DFT results

[transition-state theory on ωB97M(2)//PBE0-D3(BJ)] the gas-phase reaction As(NHtBu)3 → As(NH2)(NHtBu)2 + Me2C=CH2 (remark: not checked against measurements): log10 of the high-pressure rate constant in s⁻¹ (200 °C) = -17.8, log10 of the high-pressure rate constant in s⁻¹ (300 °C) = -12.3, log10 of the high-pressure rate constant in s⁻¹ (400 °C) = -8.5
[CCSD(T)//PBE0-D3(BJ)] gas-phase reaction GaHEt2 → GaHEt + Et (remark: not checked against measurements): bond dissociation enthalpy at 298 K = 299.0 kJ/mol
[DD-RSH-CAM] h-BN (space group P63/mmc), interstitial Al (remark: this charge state isn't settled): distance from the Al atom to its nearest neighbour, N (charge -2) = 1.85 Å
[r²SCAN+rVV10] densified a-SiO2, reaction Si-O + HF → Si-F + H-O of one molecule with one Si-O bond, state: before adding the molecule, site: one bond picked for low ETS, r = 1.65 Å, attacked Si coordination: 4 O, leaving O coordination: 2 Si at 124° to the bond (remark: the glass is a bond-switching model): Bader charge of the attacked Si = 3.25 e, Bader charge of the leaving O = -1.63 e
[ωB97X-D3(BJ)] gaseous CF3OO⁺, triplet, in loosely held pieces, cation of: trifluoromethylperoxyl radical: zero-point energy = 0.532 eV, lowest harmonic wavenumber = 47 cm-1, highest harmonic wavenumber = 1717 cm-1
[r²SCAN+rVV10] Ta/1H-WSe2 free-standing monolayer with two adjacent top-face Se monovacancies (one Ta atom), adsorbed from above, 79-atom sheet supercell: highest filled level relative to the vacuum (on the atom's side) = -4.51 eV, lowest empty level relative to the vacuum (on the atom's side) = -4.06 eV
[rev-vdW-DF2] reaction Mo(N(CH3)2)* → Mo(CH3NCH2)* + H* on Mo(321) (remark: this method puts whole depositions too far uphill): reaction energy (each species adsorbed separately) = -0.74 eV
[ωB97M-V//ωB97X-D3(BJ)] the gas-phase dissociation 4-MeOC6H4NH2⁻ (in loosely held pieces) → C7H8NO (SMILES COc1ccc([NH])cc1) + H⁻, parent molecule: 4-methoxyaniline (remark: not checked against measurements; the ion is at best metastable): dissociation energy at 0 K = 2.37 eV
[r²SCAN+rVV10 on rescaled PBEsol geometries] Co (space group P63/mmc), cleavage through a sheet of Mg on Co sites in the (0001) plane, 4.78 Mg per nm² or 1 per 4 primitive cells of the plane, neutral cell, cut between atomic planes 1.98 Å apart (remark: not checked against measurements): relaxed work of separation (both faces together) = 3.80 J/m²
[r²SCAN+rVV10//rev-vdW-DF2] *SiClI3 → *SiI3 + *Cl on t-WSi2(112) (tetragonal phase, Si-terminated) (remark: the same calculation in rev-vdW-DF2 missed its lab check): energy of the transition state relative to the gas-phase reactant = -0.55 eV
[RPBE] InP (space group F-43m, #216), ordered substitutional alloy with Ga occupying 1/4 of the In sites, In3GaP4 (P-43m), uncharged cell, pure shear stress on (111) along [11-2], other stresses zero: true shear stress (at 21% shear strain) = 3.93 GPa, true shear stress (at 24.5% shear strain) = 4.24 GPa, true shear stress (at 28% shear strain) = 4.50 GPa, true shear stress (at 31.5% shear strain) = 4.68 GPa, true shear stress (at 35% shear strain) = 4.79 GPa, true shear stress (at 38.5% shear strain) = 4.78 GPa
[PBEsol ΔSCF on r²SCAN+rVV10 geometries] clean W(110) surface, Cl atom (bonded to Mo) of intact adsorbed MoCl5, areal coverage of 0.88 per square nanometer (remark: not checked against measurements; may be in another magnetic state; at best metastable, as a reacted form is lower; a charge-transfer final state, so the main line may lie higher): core-level Cl 2p3/2 binding-energy shift (relative to Cl bonded to H in gaseous HCl, after adding the adsorbate-free surface's work function) = -5.38 eV
[r2SCAN] amorphous InGaZnO4 of low density (4.75 g/cm³), O atom (bonded to 1 In and 2 Zn; 3.29 Å from the defect) at an O vacancy holding two H (charge 0; as two H on metals; the missing O was bonded to 2 In and 1 Ga; nearest metals Ga at 1.9 Å, In at 2.3 Å, In at 2.3 Å, In at 3.5 Å and Zn at 4.0 Å) (remark: not checked against measurements; a learned potential made the glass; with the core hole its sign may differ): initial-state O 1s binding-energy shift (relative to its element's mean in the defect-free film) = -0.36 eV, initial-state O 1s binding-energy shift (relative to the same atom without the defect) = -0.09 eV
[ωB97M-V//ωB97X-D3(BJ)] the gas-phase dissociation WPhCl5⁺ → WCl5 + Ph⁺ (remark: not checked against measurements; far from the other functionals): dissociation energy at 0 K = 0.69 eV
[PBEsol] polar orthorhombic (Pca21) Hf0.5Zr0.5O2, (101) film at +2% biaxial strain, one quasi-random Hf16Zr16O64 cell, single domain, axis 1 the long one and 3 along the polarization as counted from fluorite (remark: not checked against measurements): elastic constant C44 = 78 GPa, elastic constant C55 = 69 GPa, elastic constant C66 = 110 GPa
[r²SCAN on r²SCAN+rVV10 geometries] Si(100)-(2×1), with one NH2 and one H on each dimer, and every NH2 on the same side of the row, Cl atom (in ClH2Si; bonded to Si) of reacted SiH2Cl2 (split into ClH4NSi (with NH2 from the slab, with no bond to the surface) and Cl (on Si)), coverage 0.85 per nm² (remark: other products may be lower): Bader charge of Cl (ground state) = -0.79 e, Bader charge of Cl (with the core hole, counting its charge) = -0.01 e, adsorbate's gain of Bader electrons with the core hole (which overstates the charge transfer) = 0.16
[LDA] wurtzite-structure AlN containing 16.7 at.% lithium and 16.7 at.% phosphorus relative to total cations, unstressed, disorder represented by a single Al32Li8P8N48 quasirandom cell (remark: the same calculation in r2SCAN+rVV10 missed its lab check; the gap is narrow, which makes responses unsure): optical permittivity perpendicular to c = 4.90, optical permittivity along c = 5.14
[r²SCAN-D4//PBE0-D3(BJ)] the gas-phase reaction AgCl(NH3) → AgCl + NH3 (remark: not checked against measurements): bond dissociation enthalpy at 298 K = 133.9 kJ/mol
[PBEsol on HSE06 geometries] hafnon (HfSiO4), defect pair of hydrogen at an interstitial site and a vacant oxygen site, charge 0, spin 1/2, about Cs symmetry, nucleus: O with 1 Si at 1.62 Å and 2 Hf at 2.10 to 2.24 Å, 4.41 Å from the atom with the most spin, mean of 2 alike (remark: this charge is never the stable one): isotropic ¹⁷O hyperfine coupling a = -24.0 MHz, axial ¹⁷O hyperfine coupling b (A∥ = a + 2b) = -2.42 MHz, quadrupole coupling eQVzz/h of ¹⁷O = 2.35 MHz, net spin on the atom (in its Voronoi cell) = 0.018 electrons
[LDA] polar o-Hf0.5Zr0.5O2 with 18.8% of the cations replaced by Sn, zero stress, single Hf13Zr13Sn6O64 SQS, homogeneous polarization switching via Pbcm, O ions crossing the cation planes (remark: the same calculation in r2SCAN+rVV10 missed its lab check; real films switch at far lower fields): intrinsic coercive field from the path's steepest slope (forward) = 15.4 MV/cm, intrinsic coercive field from the path's steepest slope (backward) = 15.6 MV/cm
[RPBE + Boltzmann transport] D022 Ni3Ta (space group I4/mmm, #139) (remark: the same calculation in r2SCAN missed its lab check): phonon-limited resistivity at 295 K (along a) = 9.44 μΩ cm, phonon-limited resistivity at 295 K (along c) = 13.4 μΩ cm, phonon-limited resistivity at 295 K (averaged over directions) = 10.5 μΩ cm
[r²SCAN+rVV10] La/F co-substituted tetragonal HfO2 of space group P42/nmc, with La on 6.25% of cation sites and F on 3.12% of anion sites, unstressed, disorder represented by a single Hf30La2O62F2 quasirandom cell (remark: not checked against measurements; the tetragonal cell is distorted, and is tetragonal only on average): mean optical permittivity = 4.68
[HSE06 ΔSCF on r²SCAN geometries] 4H-SiC, defect pair of a vacant carbon site and a phosphorus-for-carbon substitution, 4H polytype, charge +1, on the C site with 4 Si at 1.89 Å and the C site with 4 Si at 1.88 to 1.90 Å, atom: C with 4 Si at 1.89 to 1.96 Å, 3.0 Å from the defect (remark: such values missed their lab check): core-level C 1s binding-energy shift (relative to the same site in the perfect crystal) = 0.65 eV, core-level C 1s binding-energy shift (relative to the mean over C's sites in the perfect crystal) = 0.68 eV
[r²SCAN-D4//PBE0-D3(BJ)] the gas-phase reaction TaCl4(hmds) → TaCl4 + hmds, hmds: bis(trimethylsilyl)amido (remark: not checked against measurements): bond dissociation enthalpy at 298 K = 353.9 kJ/mol